Crystal & System & Functional & Remark & Result \\
\hline
bare (-111)-oriented monoclinic HfO$_{2}$ surface & ordered monolayer of the amine C10H6F17N (R-NH2 → RNH2*, R = 1H,1H,2H,2H-perfluorodecyl) & BEEF-vdW on rev-vdW-DF2 geometries & not checked against measurements; a small difference, which magnifies errors & differential reaction energy per molecule from 2.29 to 3.44 molecules/nm² (negative = favorable) -1.2 eV \\
bare (110) face of molybdenum & inhibitor layer of thiophene (bound by thiophene → C4H4S*), surface cell area 1.54 nm² & optB88-vdW//r²SCAN+rVV10 & r2SCAN+rVV10 missed its lab check on layers' densities and losses & ΔE per molecule added, θ = 0 → 0.7 nm⁻² -3.99 eV; ΔE per molecule added, θ = 0.7 → 1.3 nm⁻² -3.94 eV; ΔE per molecule added, θ = 1.3 → 2 nm⁻² -3.85 eV \\
W(110) (clean surface) & ordered monolayer of the phosphonic acid C10H6F17O3P (R-PO(OH)2 → RPO3H* + ½ H2, R = 1H,1H,2H,2H-perfluorodecyl) & BEEF-vdW on rev-vdW-DF2 geometries & not checked against measurements; a small difference, which magnifies errors & differential reaction energy per molecule from 2.36 to 2.83 molecules/nm² (negative = favorable) -2.5 eV; differential reaction energy per molecule from 2.83 to 3.54 molecules/nm² (negative = favorable) -4.4 eV \\
methylated amorphous SiO2 (a model of SiOCH), with 2.8 Si-CH3 and 1.4 OH per nm² & inhibitor layer of 1,3-diisopropylimidazol-2-ylidene (bound by IiPr + H* → C9H17N2*), 1.45 nm² cell & optB88-vdW//r²SCAN+rVV10 & r2SCAN+rVV10 missed its lab check on layers' densities and losses; one more molecule would fit; one patch of a glass that a learned potential made; the slab may have a lower form & ΔE per molecule added, θ = 0 → 0.7 nm⁻² -1.92 eV; ΔE per molecule added, θ = 0.7 → 1.4 nm⁻² -1.30 eV \\
Cu(111) (clean surface) & ordered monolayer of the amine C8H19N (R-NH2 → RNH2*, R = octyl) & optB88-vdW on rev-vdW-DF2 geometries & not checked against measurements; a small difference, which magnifies errors & differential reaction energy per molecule from 3.64 to 4.55 molecules/nm² (negative = favorable) -1.3 eV \\
Ru(0001) (clean surface) & ordered monolayer of the phosphonic acid C11H26NO3P (R-PO(OH)2 → RPO3H* + ½ H2, R = 11-aminoundecyl) & r²SCAN+rVV10 on rev-vdW-DF2 geometries & not checked against measurements; a small difference, which magnifies errors & differential reaction energy per molecule from 3.17 to 3.97 molecules/nm² (negative = favorable) -3.8 eV; differential reaction energy per molecule from 3.97 to 4.54 molecules/nm² (negative = favorable) -4.2 eV \\
bare rutile TiO2(110) & ordered monolayer of the phosphonic acid C8H19O3P (R-PO(OH)2 → RPO3H* + H*, R = octyl, H* on a surface anion) & r²SCAN+rVV10 on rev-vdW-DF2 geometries & not checked against measurements; sensitive to the slab's thickness; a small difference, which magnifies errors; at one density or more, protons moved, so the layer isn't quite the equation's product & differential reaction energy per molecule from 2.61 to 3.49 molecules/nm² (negative = favorable) -2.5 eV \\
Co(0001) (clean surface) & ordered monolayer of the phosphonic acid C4H11O3P (R-PO(OH)2 → RPO3H* + ½ H2, R = butyl) & BEEF-vdW on rev-vdW-DF2 geometries & not checked against measurements; a small difference, which magnifies errors & differential reaction energy per molecule from 3.17 to 3.81 molecules/nm² (negative = favorable) -1.1 eV; differential reaction energy per molecule from 3.81 to 4.76 molecules/nm² (negative = favorable) -1.7 eV \\
bare TiN(100) & inhibitor layer of imidazole (bound by imidazole → C3H3N2* + ½ H2), 1.78 nm² cell & rev-vdW-DF2//r²SCAN+rVV10 & r2SCAN+rVV10 missed its lab check on layers' densities and losses & ΔE per molecule added, θ = 0 → 0.6 nm⁻² -1.05 eV; ΔE per molecule added, θ = 0.6 → 1.1 nm⁻² -1.08 eV; ΔE per molecule added, θ = 1.1 → 1.7 nm⁻² -1.09 eV; ΔE per molecule added, θ = 1.7 → 2.2 nm⁻² -0.91 eV; ΔE per molecule added, θ = 2.2 → 3.4 nm⁻² -0.71 eV; ΔE per molecule added, θ = 3.4 → 3.9 nm⁻² -0.77 eV \\